Calculated properties

La₇Pt₂Te₂ (No. 44), Zr substitutional on La (3-fold site), on 1 of 21 sublattice sites by HISS → density of states within about 0.4 eV of the Fermi energy 0.745 states/eV per atom
MgB₂GeO₆ (No. 148), neutral vacant B site, vs. pure elements, 40 atoms/cell by SevenNet-l3i5 (machine-learned potential) → E_form 10.09 eV